amorphous InZnO_x (In/Zn = 2/1), In atom (with a share of the trapped electrons; neighbours O at 2.11, 2.17 and 2.18 Å; nearest metal In at 2.99 Å; 1.66 Å from the defect) at an O vacancy (charge 0; the missing O was bonded to 4 In; nearest metals In at 1.7 Å, In at 2.4 Å, In at 2.5 Å, In at 2.8 Å and Zn at 3.7 Å) by DFT (r2SCAN) (remark: not checked against measurements; a learned potential made the glass; includes a lasting rearrangement of the glass; with the core hole its sign may differ) → initial-state In 1s core-level shift (CLS) from the mean In binding energy in the defect-free film 0.46 eV, In 1s binding energy shift without final-state effects, relative to the same atom in the absence of the defect 0.70 eV